Ta7Nb11Te24 (Pm, monoclinic) by r²SCAN => plasma frequency along b 2.92 eV, plasma frequency along c 0.37 eV, ratio of the highest to the middle plasma frequency in r2SCAN 7.8
LiZr4S7 (R3m, rhombohedral) by r2SCAN+rVV10 => plasma frequency along b 3.90 eV, plasma frequency along c 0.06 eV, highest plasma frequency of any direction 3.90 eV
AcTe2S (Cmcm, orthorhombic) by r2SCAN+rVV10 => plasma frequency along b 0.19 eV, plasma frequency along c 7.79 eV, highest plasma frequency of any direction 7.83 eV
KBa3Hf2Nb2O12 (P4/mmm, tetragonal) by r2SCAN+rVV10 => plasma frequency along b 2.53 eV, plasma frequency along c 0.23 eV, highest plasma frequency of any direction 2.53 eV
LuTe3 (lutetium tritelluride) (Cmcm, orthorhombic) by r2SCAN+rVV10 => plasma frequency along b 0.59 eV, plasma frequency along c 7.67 eV, highest plasma frequency of any direction 7.67 eV
NaMg2Bi2 (C2/m, monoclinic) by r2SCAN+rVV10 => plasma frequency along b 7.00 eV, plasma frequency along c 0.50 eV, highest plasma frequency of any direction 7.00 eV
NaW3Te3 (C2/m, monoclinic) by r2SCAN+rVV10 => plasma frequency along b 2.93 eV, plasma frequency along c 0.43 eV, highest plasma frequency 2.93 eV, ratio of the highest to the middle plasma frequency 6.2
NaHf4S7 (R3m, rhombohedral) by r2SCAN+rVV10 => plasma frequency along b 4.12 eV, plasma frequency along c 0.38 eV, highest plasma frequency of any direction 4.12 eV